Computed values

Formula	Symmetry	Functional	Remark	Energy of mixing from TiCo6Ge6 and TiCo6Si6 in the P6/mmm structure [meV/atom]
TiCo$_{6}$Si$_{2}$Ge$_{4}$	P-6m2	LDA (VWN)	doubtful: it includes the strain energy of another functional's geometry	-1.503